Computed values

Task: estimate the r²SCAN result for Na₂HfReO₆ in I4/m, tetragonal.
Answer: width of the hyperbolic frequency range 0.00 eV and average interband contribution to Im(ε) in the 800–2500 nm range 0.30

Task: estimate the r²SCAN result for Y₆Mg₅Sb in Cmmm, orthorhombic.
Answer: width of the hyperbolic frequency range 0.00 eV and average interband contribution to Im(ε) in the 800–2500 nm range 27

Task: estimate the r²SCAN result for ScRuSb₂ in P4/nmm, tetragonal.
Answer: width of the hyperbolic frequency range 0.00 eV and average interband contribution to Im(ε) in the 800–2500 nm range 40

Q: What does r²SCAN give for YMg₂Ga₉ in P4/mmm, tetragonal?
A: The width of the hyperbolic frequency range is 0.00 eV and the average interband contribution to Im(ε) in the 800–2500 nm range is 81.

Q: What does r²SCAN give for S-phase MgCuAl₂?
A: The width of the hyperbolic frequency range is 0.00 eV and the average interband contribution to Im(ε) in the 800–2500 nm range is 32.

Task: estimate the r²SCAN result for Ca₅Pt₂Ag₂ in Cmce, orthorhombic.
Answer: width of the hyperbolic frequency range 0.00 eV and average interband contribution to Im(ε) in the 800–2500 nm range 33

Task: estimate the r²SCAN result for Sr2Ag4In3Sn in P-4m2.
Answer: width of the hyperbolic frequency range 0.00 eV and average interband contribution to Im(ε) in the 800–2500 nm range 40

Task: estimate the r²SCAN result for Cu₂MgAlS₄ in I4̄2m, tetragonal.
Answer: width of the hyperbolic frequency range 0.24 eV and average interband contribution to Im(ε) in the 800–2500 nm range 3.2